Calculated properties

non-crystalline Ga2O3, O atom (of a hydroxyl; neighbours Ga at 1.88 Å (which has 4 O), Ga at 1.93 Å (5 O); H at 0.979 Å; 0.98 Å from the defect) at an O vacancy holding two H (charge +2; as one H on metal and a hydroxyl; the missing O was bonded to 3 Ga; nearest metals Ga at 1.9 Å, Ga at 2.3 Å, Ga at 2.5 Å, Ga at 2.7 Å and Ga at 2.9 Å)
functional: LAK ΔSCF on r²SCAN geometries
remark: a learned potential made the glass; without the cell's charged background, about 0.2 eV higher per unit of positive charge
ΔBE(O 1s) relative to the O mean in the defect-free film: 1.99 eV

non-crystalline In2O3, O atom (neighbours In at 2.09 Å (which has 5 O), In at 2.18 Å (6 O), In at 2.22 Å (6 O), In at 2.27 Å (6 O)), defect-free, melt-quenched sample 7
functional: r²SCAN ΔSCF
remark: not checked against measurements; a learned potential made the glass
ΔBE(O 1s) relative to the O mean in the defect-free film: -0.04 eV

amorphous gallium-zinc oxide (5:1 Ga:Zn), O atom (neighbours Ga at 1.86 Å (which has 5 O), Ga at 1.87 Å (5 O), Ga at 2.06 Å (5 O), Zn at 2.43 Å (5 O)), defect-free, melt-quenched sample 5
functional: HSE06 ΔSCF on r²SCAN geometries
remark: not checked against measurements; a learned potential made the glass
ΔBE(O 1s) relative to the O mean in the defect-free film: -0.25 eV

amorphous HfO2 film on amorphous In3GaZn2O8, O atom (bonded to 3 Hf at 2.04 to 2.16 Å; 6.0 Å into the amorphous HfO2 from the interface) in a stack
functional: r²SCAN ΔSCF on HSE06 geometries
remark: atoms' shifts narrowly missed their lab check; one small model of the interface
O 1s BE shift (reference: mean peak position inside the amorphous HfO2 film): -0.37 eV